Simulation summary

- low-cristobalite SiO₂ (101) facet terminated by single silanols at 4.9/nm², O atom (in C4H12NO3Si; bonded to 2 O) of the adsorbed product of the step O-SiMe2(NMe2)* + O3 → O-SiMe(NMe2)(CH2-OOOH)* (earlier: SiMe2(NMe2)2 binds at O-H and loses NMe2 as HNMe2), adsorbed at an areal density of 0.61/nm²: PBEsol ΔSCF on r²SCAN+rVV10 geometries (remark: not checked against measurements; the product may have lower forms; less sure, as electrons probably drifted into a level that the hole pulls down) core-level O 1s binding-energy shift (relative to O bonded to 2 O in gaseous O3) -6.98 eV
- polar orthorhombic HfO₂ (space group Pca2₁), (011) orientation, 0% biaxial strain, uniform P reversal, +P → tetragonal → -P: HSE06 on r²SCAN+rVV10 geometries theoretical bandgap energy (at the transition state) 6.44 eV